Relaxed structures from a DFT study of an O vacancy near the interface of amorphous Al2O3 on amorphous SiO2

They can include metastable forms and reference structures, such as a clean host or a free molecule. Learned potentials proposed many of the starting structures, and made any amorphous part.

A reaction's end (Al52H2O148Si35), relaxed in r2SCAN:
237
Lattice="11 0 0 0 11 0 0 0 24.3453" pbc="T T T"
Al 2.377 8.399 0.04
Al 5.343 0.987 0.125
Al 2.487 2.89 0.142
O 2.863 6.319 0.199
Si 7.108 7.395 0.24
O 1.038 1.926 0.37
Si 8.876 5.123 0.398
O 4.19 8.666 0.387
O 4.065 2.148 0.51
Al 5.978 4.798 0.577
O 2.402 10.276 0.603
Al 0.896 0.19 0.769
Al 10.499 2.776 0.836
O 7.628 4.328 1.139
O 9.432 1.502 1.187
O 6.048 6.526 1.173
Al 9.838 7.739 1.22
O 8.075 8.286 1.242
O 9.536 6.008 1.629
Al 3.85 9.982 1.625
O 5.14 0.183 1.74
O 1.843 7.977 1.686
O 2.621 3.684 1.77
Al 2.368 6.297 1.93
O 5.419 4.095 2.076
Al 4.156 2.933 2.182
O 10.904 3.524 2.387
O 0.622 10.835 2.513
Al 8.502 1.247 2.579
O 10.502 8.505 2.598
Al 7.399 9.076 2.827
O 7.488 10.819 2.792
O 1.172 5.519 2.949
Al 5.416 6.763 2.909
O 5.783 8.455 2.946
Al 1.249 9.16 2.878
Al 7.118 4.097 2.994
Al 10.302 5.127 2.985
O 7.077 2.257 3.099
Al 1.499 3.668 3.197
O 3.67 6.423 3.181
O 3.065 9.842 3.189
Al 5.919 0.85 3.264
O 4.407 1.979 3.636
O 8.746 4.365 3.689
Al 0.317 0.85 3.921
O 1.646 1.979 3.897
O 6.357 5.605 3.921
O 9.6 1.341 3.974
O 8.371 8.372 4.09
O 10.152 6.25 4.321
Al 10.182 7.978 4.33
O 2.746 4.055 4.439
O 0.967 8.527 4.519
Al 3.857 10.263 4.695
O 5.54 10.818 4.684
Al 3.015 5.743 4.78
Al 3.15 2.326 4.992
Al 9.121 5.18 5.347
Al 9.412 2.37 5.407
O 10.872 3.325 5.403
O 0.244 10.877 5.457
O 2.989 0.519 5.604
O 3.549 8.786 5.635
O 4.399 5.692 5.812
Al 6.213 5.932 5.753
Al 7.876 8.206 5.804
O 7.991 6.379 6.005
Al 1.858 8.311 5.98
O 8.374 3.638 6.063
O 1.985 6.572 6.136
O 7.968 10.033 6.111
Al 6.496 0.023 6.227
O 6.093 7.72 6.169
O 9.83 8.335 6.185
Al 9.689 10.419 6.44
Al 1.59 0.138 6.59
O 6.55 1.662 6.611
O 9.498 1.23 6.736
O 3.532 2.947 6.689
O 10.286 5.477 6.734
Al 4.719 8.511 6.912
Al 10.99 3.932 7.018
O 6.1 4.59 7.023
Al 7.11 3.162 7.155
Al 4.338 4.546 7.263
O 5.591 9.989 7.265
O 1.678 9.504 7.361
Al 9.809 6.913 7.619
O 1.269 1.447 7.703
O 1.559 4.23 7.681
Al 1.847 5.943 7.868
Al 2.521 2.797 8.245
O 10.117 10.476 8.186
Al 10.506 1.31 8.329
O 3.564 5.893 8.329
O 10.139 3.11 8.369
O 0.458 6.971 8.46
O 8.742 8.122 8.517
O 3.99 8.756 8.545
O 8.707 5.701 8.764
O 7.371 3.293 8.957
O 4.259 3.632 8.977
Al 2.42 9.388 9.023
Al 5.699 9.622 9.009
Al 8.919 9.716 9.224
Al 8.992 4.05 9.339
O 7.313 10.416 9.317
Al 7.73 7.003 9.423
O 5.042 0.133 9.723
O 6.217 7.944 9.655
Al 5.843 3.67 9.826
O 1.934 2.718 9.936
O 2.418 10.859 9.988
Al 3.738 5.35 10.122
O 1.769 5.46 10.139
O 10.825 1.036 10.176
Al 0.682 6.882 10.238
O 1.901 8.21 10.313
O 5.638 5.313 10.392
Al 6.66 0.67 10.508
Al 1.569 1.238 10.821
O 9.502 9.874 10.837
O 8.285 1.24 10.935
O 9.81 4.162 10.881
O 5.912 2.43 11.103
O 4.014 6.869 11.149
Al 4.019 10.835 11.12
Si 9.641 0.42 11.205
O 7.785 6.77 11.16
O 10.328 7.267 11.185
Al 1.524 3.96 11.251
Al 5.872 6.996 11.262
Si 2.936 7.987 11.629
O 3.328 4.158 11.67
O 3.702 9.324 11.887
O 5.804 10.947 11.949
O 3.084 0.973 12.099
O 0.948 2.37 12.194
O 7.611 4.005 12.202
Si 9.069 7.093 12.159
Si 9.195 4.302 12.376
Si 6.446 3.001 12.585
O 0.908 4.966 12.566
O 10.189 0.622 12.714
O 1.99 7.392 12.776
O 6.047 7.788 12.839
O 9.276 5.76 13.047
O 8.618 8.268 13.168
Si 10.787 2.011 13.312
O 5.326 3.916 13.315
Si 3.716 4.05 13.266
O 9.734 3.201 13.399
Si 6.121 0.284 13.497
O 6.865 1.736 13.507
Si 1.635 5.987 13.548
Si 3.256 1.125 13.726
Si 7.128 8.453 13.834
O 3.143 2.712 14.007
O 3.07 5.327 14.027
O 6.944 10.072 14.117
O 4.685 0.527 14.221
O 2.177 0.237 14.521
O 0.656 6.383 14.742
O 0.168 1.75 14.85
O 7.104 7.843 15.33
Si 1.058 0.654 15.626
O 0.245 10.375 16.131
Si 10.962 6.501 16.177
H 4.972 0.261 16.337
O 9.797 5.397 16.418
O 10.325 7.977 16.377
O 1.781 1.345 16.869
Si 7.002 7.974 16.95
Si 10.655 9.321 17.211
O 5.232 10.875 17.182
O 1.143 6.313 17.252
O 5.461 7.564 17.337
H 4.681 10.086 17.273
O 8.107 1.08 17.54
O 7.76 6.644 17.548
O 1.817 3.801 17.671
Si 8.828 5.45 17.732
O 8.197 3.93 17.93
Si 7.822 10.415 17.9
O 3.236 8.488 17.972
O 9.366 9.906 17.954
Si 1.891 2.278 18.165
Si 1.911 5.31 18.233
O 3.452 5.833 18.224
Si 4.251 7.255 18.327
O 0.678 8.975 18.404
Si 7.998 2.405 18.537
O 3.32 2.007 18.875
O 9.764 6.025 18.94
Si 2.139 9.045 19.029
O 6.528 2.167 19.221
O 0.764 1.842 19.268
O 2.474 10.569 19.359
O 7.143 10.558 19.39
O 1.161 5.288 19.682
O 9.061 2.335 19.794
O 4.698 7.33 19.896
Si 3.306 0.808 19.965
Si 6.309 0.785 20.067
Si 10.684 5.718 20.238
O 4.779 0.327 20.252
O 2.28 8.103 20.341
Si 0.809 1.42 20.855
O 9.757 4.64 20.991
Si 3.604 7.523 21.084
O 2.403 1.32 21.239
Si 9.524 3.085 21.17
O 0.085 0.05 21.297
O 10.94 6.809 21.372
O 6.712 1.058 21.581
O 10.971 2.53 21.669
O 3.333 6.171 21.912
O 4.215 8.618 22.102
O 9.915 8.976 22.125
O 8.405 2.883 22.318
Si 10.178 10.505 22.547
Si 10.985 7.845 22.599
O 8.819 0.328 22.765
Si 7.707 1.485 22.753
O 1.503 8.308 22.92
O 2.463 4.048 23.249
Si 3.402 5.345 23.299
Si 5.027 9.127 23.366
O 5.085 10.697 23.388
O 6.446 8.344 23.496
O 4.936 4.892 23.594
O 7.974 6.202 23.871
O 10.452 7.328 24.036
O 10.883 10.441 23.985
O 6.85 1.72 24.102
O 9.961 4.121 24.195

A reaction's end (Al52H2O148Si35), relaxed in r2SCAN:
237
Lattice="11 0 0 0 11 0 0 0 24.3453" pbc="T T T"
Al 2.374 8.405 0.049
Al 5.329 0.993 0.129
Al 2.479 2.905 0.144
O 2.854 6.334 0.201
Si 7.099 7.409 0.236
O 1.03 1.939 0.375
Si 8.873 5.142 0.404
O 4.184 8.678 0.383
O 4.054 2.158 0.512
Al 5.971 4.811 0.574
O 2.394 10.286 0.609
Al 0.89 0.201 0.771
Al 10.493 2.792 0.842
O 7.623 4.34 1.136
O 9.419 1.522 1.184
O 6.042 6.538 1.173
Al 9.825 7.756 1.227
O 8.063 8.304 1.24
O 9.52 6.027 1.641
Al 3.841 9.988 1.63
O 5.128 0.191 1.744
O 1.839 7.988 1.696
O 2.615 3.699 1.773
Al 2.36 6.306 1.933
O 5.413 4.106 2.073
Al 4.149 2.945 2.182
O 10.896 3.534 2.396
O 0.613 10.847 2.515
Al 8.492 1.259 2.577
O 10.492 8.519 2.603
Al 7.388 9.087 2.828
O 7.479 10.83 2.793
Al 5.409 6.772 2.909
O 5.772 8.465 2.947
Al 1.24 9.172 2.882
Al 7.111 4.107 2.992
Al 10.294 5.138 2.988
O 1.163 5.53 2.952
O 7.068 2.268 3.1
Al 1.492 3.678 3.2
O 3.663 6.43 3.184
O 3.055 9.852 3.193
Al 5.91 0.86 3.266
O 4.4 1.991 3.638
O 8.737 4.375 3.69
Al 0.308 0.861 3.923
O 1.639 1.988 3.899
O 6.348 5.613 3.922
O 9.589 1.35 3.973
O 8.36 8.378 4.089
O 10.146 6.258 4.327
Al 10.172 7.986 4.333
O 2.738 4.064 4.443
O 0.958 8.534 4.522
Al 3.849 10.27 4.698
O 5.531 10.827 4.686
Al 3.007 5.751 4.782
Al 3.141 2.333 4.993
Al 9.113 5.186 5.349
Al 9.401 2.374 5.409
O 10.863 3.327 5.407
O 0.235 10.885 5.459
O 2.981 0.526 5.607
O 3.539 8.791 5.635
O 4.391 5.7 5.816
Al 6.204 5.937 5.754
Al 7.866 8.212 5.804
O 7.983 6.385 6.008
Al 1.849 8.317 5.981
O 8.363 3.643 6.064
O 1.976 6.578 6.139
O 7.958 10.038 6.113
Al 6.486 0.028 6.229
O 6.084 7.725 6.168
O 9.819 8.342 6.187
Al 9.679 10.424 6.441
Al 1.581 0.142 6.591
O 6.539 1.666 6.617
O 9.486 1.234 6.738
O 3.523 2.954 6.691
O 10.277 5.481 6.737
Al 4.709 8.512 6.911
Al 10.98 3.935 7.022
O 6.091 4.595 7.024
Al 7.101 3.167 7.157
Al 4.329 4.551 7.266
O 5.579 9.992 7.263
O 1.668 9.507 7.362
Al 9.799 6.916 7.622
O 1.26 1.451 7.704
O 1.549 4.235 7.684
Al 1.837 5.947 7.87
Al 2.512 2.801 8.245
O 10.109 10.479 8.186
Al 10.497 1.314 8.33
O 3.553 5.895 8.333
O 10.128 3.113 8.372
O 0.448 6.974 8.466
O 8.734 8.124 8.521
O 3.98 8.755 8.545
O 8.697 5.704 8.768
O 7.361 3.297 8.96
O 4.251 3.635 8.979
Al 2.409 9.385 9.024
Al 5.69 9.622 9.007
Al 8.911 9.718 9.223
Al 8.982 4.053 9.341
O 7.304 10.418 9.309
Al 7.722 7.006 9.428
O 5.032 0.135 9.717
O 6.208 7.945 9.658
Al 5.833 3.671 9.829
O 1.927 2.72 9.936
O 2.408 10.857 9.987
Al 3.728 5.351 10.125
O 1.76 5.461 10.146
O 10.818 1.038 10.176
Al 0.67 6.882 10.245
O 1.89 8.21 10.32
O 5.628 5.313 10.397
Al 6.653 0.671 10.498
Al 1.563 1.24 10.819
O 9.49 9.876 10.838
O 8.278 1.243 10.929
O 9.802 4.167 10.882
O 5.904 2.425 11.103
Al 4.008 10.832 11.112
Si 9.633 0.423 11.204
O 7.776 6.772 11.165
O 4.003 6.87 11.151
O 10.318 7.27 11.194
Al 1.518 3.96 11.255
Al 5.861 6.994 11.266
Si 2.925 7.986 11.636
O 3.324 4.154 11.672
O 3.692 9.325 11.889
O 5.809 10.929 11.934
O 3.085 0.978 12.09
O 0.943 2.369 12.193
O 7.604 3.998 12.203
Si 9.057 7.095 12.167
Si 9.188 4.304 12.378
Si 6.441 2.992 12.584
O 0.904 4.965 12.572
O 10.178 0.625 12.714
O 1.985 7.389 12.787
O 6.031 7.776 12.847
O 9.265 5.76 13.052
O 8.598 8.264 13.18
Si 10.781 2.013 13.31
O 5.323 3.904 13.319
Si 3.713 4.044 13.267
O 9.727 3.202 13.398
Si 6.111 0.268 13.48
O 6.856 1.722 13.506
Si 1.632 5.981 13.559
Si 3.251 1.117 13.719
Si 7.109 8.43 13.853
O 3.144 2.704 14.01
O 3.071 5.32 14.029
O 6.909 10.055 14.137
O 4.678 0.51 14.211
O 2.165 0.232 14.503
O 0.167 1.757 14.846
O 0.661 6.36 14.763
O 7.075 7.821 15.345
Si 1.048 0.647 15.611
O 0.232 10.368 16.099
Si 10.961 6.499 16.194
O 9.786 5.41 16.448
O 10.33 7.976 16.371
H 5.457 10.587 16.357
H 5.909 1.041 16.733
O 1.772 1.327 16.86
O 5.933 0.116 17.012
Si 6.954 7.968 16.977
Si 10.611 9.339 17.187
O 1.128 6.306 17.283
O 5.407 7.504 17.311
O 8.175 1.163 17.571
O 7.739 6.655 17.58
O 1.78 3.782 17.673
Si 8.826 5.487 17.768
O 9.279 9.928 17.837
O 3.131 8.407 17.938
Si 7.741 10.479 17.856
O 8.213 3.97 17.991
Si 1.87 2.258 18.156
O 3.435 5.782 18.25
Si 1.889 5.285 18.253
Si 4.197 7.23 18.309
O 0.608 9.041 18.421
Si 8.036 2.447 18.585
O 3.311 1.986 18.849
O 9.761 6.065 18.975
Si 2.093 9.032 19.007
O 6.535 2.198 19.216
O 0.753 1.817 19.267
O 2.506 10.542 19.328
O 7.165 10.614 19.395
O 1.139 5.257 19.702
Si 3.305 0.789 19.948
O 9.064 2.355 19.862
O 4.65 7.354 19.877
Si 6.323 0.825 20.085
O 4.794 0.353 20.23
Si 10.677 5.725 20.265
O 2.234 8.118 20.344
Si 0.806 1.423 20.859
O 9.737 4.664 21.029
Si 3.569 7.546 21.075
O 2.402 1.295 21.224
Si 9.545 3.106 21.226
O 0.051 0.075 21.311
O 10.959 6.808 21.399
O 6.697 1.132 21.598
O 0.013 2.565 21.678
O 3.315 6.194 21.913
O 4.197 8.637 22.091
O 9.914 8.976 22.13
O 8.452 2.873 22.392
Si 10.989 7.854 22.613
Si 10.155 10.506 22.556
O 8.772 0.291 22.774
Si 7.704 1.49 22.786
O 1.501 8.331 22.93
O 2.458 4.063 23.25
Si 3.393 5.364 23.296
Si 5.014 9.137 23.357
O 5.084 10.707 23.382
O 6.431 8.35 23.488
O 4.928 4.912 23.592
O 7.973 6.22 23.872
O 10.865 10.459 23.993
O 6.842 1.723 24.13
O 10.457 7.341 24.052
O 9.974 4.152 24.212

A reaction's end (Al52H2O148Si35), relaxed in r2SCAN:
237
Lattice="11 0 0 0 11 0 0 0 24.3453" pbc="T T T"
Al 2.392 8.437 0.05
Al 5.293 0.986 0.113
Al 2.467 2.916 0.149
O 2.858 6.327 0.2
Si 7.124 7.389 0.222
O 1.034 1.933 0.409
Si 8.898 5.133 0.408
O 4.214 8.65 0.362
O 4.019 2.137 0.526
Al 5.993 4.778 0.557
O 2.479 10.292 0.646
Al 0.983 0.2 0.829
Al 10.496 2.782 0.875
O 7.645 4.33 1.138
O 9.384 1.56 1.228
O 6.069 6.514 1.159
Al 9.854 7.753 1.21
O 8.083 8.295 1.223
O 9.533 6.028 1.646
O 5.154 0.188 1.738
O 1.852 7.992 1.691
Al 3.925 9.919 1.669
O 2.619 3.72 1.775
Al 2.364 6.303 1.922
O 5.427 4.082 2.06
Al 4.146 2.94 2.181
O 10.907 3.542 2.419
Al 8.488 1.258 2.618
O 10.5 8.517 2.6
O 0.653 10.847 2.555
Al 7.392 9.084 2.8
O 7.482 10.825 2.81
Al 5.414 6.772 2.878
O 5.753 8.482 2.873
Al 1.256 9.163 2.892
Al 7.116 4.101 2.987
Al 10.299 5.144 2.997
O 1.177 5.543 2.975
O 7.065 2.265 3.134
Al 1.503 3.686 3.207
O 3.673 6.433 3.169
O 3.081 9.822 3.209
Al 5.905 0.858 3.271
O 4.394 1.984 3.638
O 8.737 4.377 3.694
O 1.641 1.996 3.909
O 6.343 5.619 3.91
Al 0.315 0.863 3.95
O 9.592 1.335 4.001
O 8.341 8.362 4.074
O 10.142 6.257 4.337
Al 10.164 7.985 4.323
O 2.752 4.065 4.443
O 0.948 8.535 4.526
Al 3.843 10.266 4.716
O 5.524 10.819 4.687
Al 3 5.758 4.762
Al 3.139 2.33 4.995
Al 9.101 5.178 5.349
Al 9.392 2.359 5.431
O 10.859 3.297 5.43
O 0.228 10.883 5.479
O 2.971 0.521 5.617
O 3.526 8.781 5.642
Al 6.191 5.932 5.741
O 4.376 5.711 5.814
Al 7.855 8.205 5.79
O 7.973 6.378 6.012
Al 1.837 8.311 5.981
O 8.35 3.634 6.066
O 1.959 6.571 6.125
O 6.074 7.721 6.144
O 7.949 10.028 6.109
Al 6.477 0.016 6.23
O 9.805 8.337 6.179
Al 9.67 10.41 6.449
Al 1.574 0.137 6.605
O 6.521 1.653 6.627
O 3.506 2.951 6.692
O 10.266 5.466 6.737
O 9.462 1.218 6.759
Al 4.698 8.489 6.906
Al 10.964 3.921 7.035
O 6.07 4.587 7.013
Al 7.08 3.159 7.152
Al 4.307 4.55 7.255
O 5.566 9.971 7.252
O 1.651 9.495 7.362
Al 9.781 6.907 7.611
O 1.243 1.445 7.716
O 1.532 4.228 7.691
Al 1.815 5.942 7.845
O 10.099 10.462 8.196
Al 10.479 1.301 8.337
Al 2.496 2.797 8.252
O 3.525 5.887 8.328
O 10.109 3.101 8.382
O 0.432 6.964 8.457
O 8.723 8.114 8.519
O 3.963 8.743 8.541
O 8.678 5.69 8.758
O 7.335 3.287 8.957
O 4.221 3.628 8.976
Al 2.387 9.367 9.017
Al 5.666 9.613 8.995
Al 8.894 9.707 9.227
Al 8.959 4.042 9.341
O 7.283 10.405 9.293
Al 7.705 6.994 9.414
O 6.19 7.931 9.641
O 5.002 0.144 9.673
Al 5.805 3.659 9.82
O 1.901 2.717 9.942
O 2.378 10.851 9.961
Al 3.694 5.334 10.119
O 10.79 1.026 10.185
O 1.733 5.449 10.159
Al 0.649 6.87 10.235
O 1.862 8.201 10.315
O 5.602 5.297 10.388
Al 6.629 0.671 10.455
Al 1.532 1.234 10.815
O 9.455 9.871 10.848
O 8.248 1.237 10.916
O 9.777 4.159 10.884
O 5.874 2.408 11.09
O 7.752 6.75 11.149
O 3.977 6.857 11.13
Al 3.965 10.831 11.064
Si 9.601 0.418 11.211
Al 5.831 6.967 11.238
O 10.295 7.259 11.183
Al 1.495 3.956 11.268
Si 2.907 7.976 11.624
O 3.307 4.143 11.668
O 3.679 9.319 11.848
O 5.78 10.895 11.868
O 3.027 0.956 12.067
Si 9.033 7.075 12.15
O 0.908 2.368 12.193
O 7.575 3.976 12.197
Si 9.156 4.292 12.376
Si 6.415 2.966 12.572
O 0.896 4.959 12.599
O 10.138 0.629 12.725
O 1.979 7.385 12.787
O 5.988 7.719 12.833
O 9.238 5.748 13.046
O 8.558 8.239 13.162
Si 10.754 2.017 13.316
O 5.304 3.869 13.319
Si 3.697 4.03 13.263
Si 6.032 0.243 13.406
O 9.686 3.194 13.403
O 6.822 1.673 13.479
Si 1.639 5.98 13.573
Si 3.195 1.106 13.7
Si 7.067 8.354 13.837
O 3.108 2.693 13.989
O 3.081 5.316 14.024
O 4.62 0.475 14.136
O 6.858 10.019 14.057
O 2.113 0.245 14.511
O 0.705 6.368 14.802
O 0.139 1.787 14.856
O 7.049 7.838 15.347
H 7.046 10.475 15.459
Si 1.01 0.672 15.63
H 7.484 0.935 16.108
O 0.146 10.414 16.091
Si 0.01 6.506 16.238
O 7.09 0.06 16.288
O 10.402 7.99 16.421
O 9.832 5.424 16.472
O 1.723 1.319 16.902
Si 6.933 7.964 17.016
Si 10.65 9.364 17.224
O 5.421 7.334 17.297
O 1.148 6.307 17.352
O 7.796 6.676 17.572
O 8.392 1.224 17.806
O 1.67 3.761 17.752
Si 8.852 5.503 17.779
Si 7.8 10.495 17.825
O 3.174 8.347 17.932
O 9.297 9.882 17.907
O 8.215 4.008 17.974
Si 1.806 2.233 18.216
Si 1.872 5.26 18.324
O 3.428 5.708 18.302
Si 4.217 7.147 18.311
O 0.711 9.174 18.42
Si 8.121 2.547 18.694
O 3.253 2.018 18.911
O 9.76 6.007 19.035
Si 2.195 9.046 19.008
O 6.86 10.648 19.151
O 0.715 1.729 19.328
O 6.622 2.302 19.323
O 2.73 10.509 19.375
O 1.146 5.268 19.785
O 9.168 2.595 19.937
O 4.681 7.302 19.876
Si 3.313 0.849 20.036
Si 6.344 0.887 20.078
Si 10.694 5.783 20.331
O 2.275 8.115 20.337
O 4.813 0.654 20.479
Si 0.764 1.429 20.939
Si 3.602 7.53 21.066
O 2.353 1.274 21.293
O 9.82 4.803 21.269
O 10.967 6.998 21.32
O 10.988 0.114 21.446
Si 9.596 3.235 21.353
O 7.054 0.892 21.499
O 0.048 2.622 21.757
O 3.321 6.196 21.922
O 4.235 8.632 22.067
O 9.85 9.024 22.28
O 8.438 2.92 22.433
Si 10.991 7.91 22.634
Si 10.155 10.536 22.728
Si 7.742 1.503 22.807
O 1.508 8.39 22.937
O 8.856 0.389 23.101
O 2.459 4.062 23.248
Si 3.4 5.359 23.299
Si 5.047 9.119 23.339
O 5.132 10.688 23.37
O 6.459 8.323 23.469
O 4.933 4.898 23.59
O 8.005 6.203 23.864
O 6.731 1.809 24.025
O 10.509 7.291 24.052
O 10.934 10.395 24.124
O 10.008 4.143 24.234

A reaction's end (Al52H2O148Si35), relaxed in r2SCAN:
237
Lattice="11 0 0 0 11 0 0 0 24.3453" pbc="T T T"
Al 5.323 1.036 0.092
Al 2.469 2.947 0.135
Al 2.393 8.47 0.05
O 2.866 6.393 0.199
Si 7.13 7.473 0.234
O 4.194 8.762 0.299
O 1.013 1.982 0.359
Si 8.906 5.225 0.424
O 4.04 2.186 0.489
Al 5.991 4.855 0.563
O 2.393 10.353 0.612
Al 0.879 0.247 0.788
Al 10.49 2.85 0.852
O 7.649 4.402 1.119
O 9.399 1.592 1.184
O 6.074 6.585 1.161
Al 9.859 7.828 1.229
O 8.094 8.372 1.232
Al 3.852 10.036 1.609
O 5.145 0.229 1.708
O 9.521 6.113 1.67
O 1.885 8.055 1.704
O 2.623 3.73 1.762
Al 2.375 6.364 1.93
O 5.428 4.136 2.051
Al 4.16 2.975 2.158
O 10.904 3.57 2.416
O 0.623 10.903 2.532
Al 8.494 1.303 2.584
O 10.521 8.573 2.614
Al 7.405 9.13 2.821
O 7.484 10.871 2.791
O 1.178 5.575 2.932
Al 5.429 6.813 2.9
O 5.786 8.507 2.922
Al 1.262 9.231 2.892
Al 7.123 4.145 2.983
Al 10.311 5.188 2.985
O 7.07 2.31 3.1
Al 5.913 0.895 3.249
Al 1.509 3.719 3.189
O 3.684 6.468 3.177
O 3.078 9.904 3.18
O 4.404 2.02 3.616
O 8.746 4.424 3.679
Al 0.312 0.914 3.941
O 1.652 2.03 3.892
O 6.353 5.644 3.914
O 9.585 1.376 3.981
O 8.373 8.399 4.075
O 10.171 6.288 4.339
Al 10.193 8.018 4.332
O 2.753 4.104 4.43
O 0.979 8.573 4.522
Al 3.859 10.304 4.692
O 5.539 10.86 4.674
Al 3.028 5.786 4.775
Al 3.145 2.364 4.979
Al 9.121 5.203 5.341
Al 9.394 2.372 5.433
O 10.869 3.297 5.429
O 0.235 10.918 5.463
O 2.982 0.552 5.599
O 3.551 8.815 5.616
O 4.399 5.735 5.824
Al 6.213 5.957 5.751
Al 7.876 8.23 5.788
O 7.996 6.404 6.01
Al 1.866 8.341 5.976
O 8.362 3.66 6.055
O 1.984 6.601 6.126
O 6.095 7.748 6.139
O 7.962 10.051 6.105
Al 6.491 0.044 6.222
O 9.828 8.365 6.179
Al 9.684 10.429 6.447
Al 1.587 0.162 6.59
O 6.542 1.682 6.61
O 3.518 2.978 6.673
O 10.291 5.48 6.724
O 9.469 1.233 6.759
Al 4.718 8.525 6.889
Al 10.976 3.928 7.031
O 6.092 4.612 7.016
Al 7.099 3.183 7.155
Al 4.33 4.56 7.262
O 5.583 10.004 7.255
O 1.674 9.522 7.352
Al 9.803 6.915 7.605
O 1.26 1.462 7.708
O 1.542 4.241 7.684
Al 1.826 5.954 7.841
Al 2.514 2.812 8.244
O 10.119 10.476 8.191
Al 10.498 1.313 8.34
O 3.529 5.873 8.337
O 10.121 3.111 8.379
O 0.446 6.975 8.458
O 8.754 8.12 8.518
O 3.976 8.747 8.521
O 8.706 5.695 8.746
O 7.348 3.3 8.96
O 4.242 3.605 8.965
Al 2.407 9.38 9.016
Al 5.696 9.606 8.993
Al 8.93 9.709 9.232
Al 8.971 4.048 9.342
O 7.312 10.38 9.321
Al 7.735 6.997 9.403
O 6.201 7.904 9.596
O 5.043 0.107 9.72
Al 5.812 3.632 9.837
O 1.917 2.733 9.931
O 2.414 10.857 9.964
Al 3.689 5.325 10.125
O 10.823 1.03 10.18
O 1.725 5.455 10.174
Al 0.648 6.881 10.241
O 1.861 8.215 10.315
O 5.589 5.275 10.392
Al 6.66 0.629 10.516
Al 1.575 1.244 10.804
O 9.508 9.863 10.848
O 8.285 1.22 10.922
O 9.781 4.163 10.885
O 5.899 2.375 11.102
O 7.753 6.737 11.135
O 3.966 6.868 11.097
Al 4.007 10.815 11.105
Si 9.645 0.412 11.212
Al 5.82 6.951 11.184
O 10.291 7.253 11.2
Al 1.497 3.96 11.273
Si 2.902 7.976 11.627
O 3.313 4.148 11.672
O 3.654 9.321 11.888
O 5.819 10.868 11.942
O 3.088 0.995 12.048
O 0.931 2.371 12.177
O 7.577 3.956 12.202
Si 9.02 7.06 12.156
Si 9.155 4.279 12.376
Si 6.436 2.925 12.594
O 0.903 4.944 12.623
O 10.184 0.621 12.723
O 5.941 7.743 12.745
O 1.978 7.369 12.789
O 9.234 5.734 13.051
O 8.509 8.2 13.184
Si 10.781 2.021 13.303
O 5.313 3.831 13.323
Si 3.71 4.021 13.266
O 9.702 3.185 13.393
Si 6.079 0.211 13.501
O 6.868 1.645 13.496
Si 1.653 5.967 13.585
Si 3.234 1.114 13.684
Si 6.992 8.325 13.798
O 3.1 2.695 13.995
O 3.103 5.315 14.028
O 4.641 0.499 14.169
O 6.822 9.94 14.16
O 2.121 0.216 14.413
O 0.191 1.811 14.838
O 0.732 6.348 14.836
O 6.849 7.57 15.224
Si 1.044 0.646 15.546
H 7.177 10.391 15.922
O 0.161 10.396 15.987
Si 0.029 6.52 16.26
O 10.419 8.002 16.432
O 9.811 5.501 16.563
O 7.071 10.974 16.68
O 1.793 1.228 16.828
Si 6.544 7.491 16.814
O 5.24 6.58 17.168
Si 10.677 9.407 17.168
O 1.126 6.249 17.405
H 6.312 8.827 17.354
O 7.774 6.812 17.586
O 1.455 3.64 17.718
O 8.73 1.623 17.772
O 3.2 8.076 17.829
O 9.319 9.992 17.808
Si 8.142 0.1 17.874
Si 8.872 5.695 17.878
Si 1.75 2.123 18.15
O 8.207 4.259 18.153
Si 4.117 6.801 18.295
O 0.793 9.194 18.322
Si 1.703 5.098 18.362
O 3.272 5.43 18.483
Si 8.188 2.787 18.762
Si 2.297 8.961 18.849
O 3.197 2.011 18.87
O 2.963 10.404 19.061
O 0.676 1.518 19.229
O 6.652 2.438 19.184
O 9.705 6.231 19.169
O 7.367 10.963 19.318
O 0.958 5.098 19.797
O 4.686 7.149 19.795
Si 3.39 0.734 19.855
Si 6.443 1.083 20.063
O 9.134 2.661 20.066
O 4.925 0.599 20.226
O 2.35 8.152 20.264
Si 10.629 5.784 20.425
Si 0.8 1.345 20.853
Si 3.662 7.537 21.007
O 2.373 0.976 21.13
Si 9.757 3.212 21.441
O 9.746 4.806 21.367
O 0.118 6.903 21.434
O 10.813 0.237 21.47
O 6.855 1.431 21.562
O 0.303 2.714 21.568
O 3.321 6.259 21.925
O 4.358 8.655 21.953
O 9.92 8.975 22.185
O 8.863 2.661 22.666
Si 0.074 7.932 22.653
Si 10.017 10.497 22.682
O 8.533 0.069 22.938
Si 7.766 1.486 22.875
O 1.567 8.487 22.909
O 2.478 4.115 23.252
Si 3.409 5.418 23.298
Si 5.058 9.194 23.279
O 5.137 10.77 23.299
O 6.468 8.409 23.485
O 4.948 4.971 23.583
O 8.037 6.306 23.872
O 6.817 1.824 24.136
O 10.598 7.394 24.104
O 10.78 10.474 24.093
O 10.052 4.271 24.267
